[r²SCAN] a-InGaZnO (In:Ga:Zn = 4:2:3), H atom (of a hydroxyl; nearest O at 0.976 and 2.22 Å; its O has In at 2.13 Å (which has 5 O), Zn at 2.16 Å (4 O), In at 2.22 Å (5 O)) at interstitial H (charge +1; as a hydroxyl; nearest metals In at 2.6 Å, In at 2.7 Å, Zn at 2.9 Å, In at 3.2 Å and In at 3.3 Å) (remark: such values missed their lab check, which had only other elements; a learned potential made the glass): ²H C_Q = 0.268 MHz, EFG tensor asymmetry = 0.03
[LAK on r2SCAN geometries] a-InGaZnO (In:Ga:Zn = 4:1:1), H atom (neighbours In at 1.83 Å (which has 5 O), In at 2.01 Å (5 O); nearest O at 2.30 and 2.54 Å) at interstitial H (charge -1; as H on metal; nearest metals In at 1.8 Å, In at 2.0 Å, In at 2.9 Å, In at 3.0 Å and Ga at 3.0 Å) (remark: such values missed their lab check, which had only other elements; a learned potential made the glass; usually not the lowest form at this charge): ²H C_Q = 0.043 MHz, EFG tensor asymmetry = 0.51